ZnCaF4 in Cmmm, (010) surface, 10.6 Å thick layer | PBEsol | surface energy per unit area: 0.50 J/m^2
silicon(IV) oxide in P1, B substitutional on Si (site 1 of 4), sublattice concentration 1/8 | PBE | total magnetic moment per cell: 1 μ_B | maximum local spin moment: 0.257 μ_B
WSTe in P63mc | HSEsol | calculated band gap: 0.88 eV
MoVN2 in P-3m1 | PBEsol | formation enthalpy: -0.99 eV/atom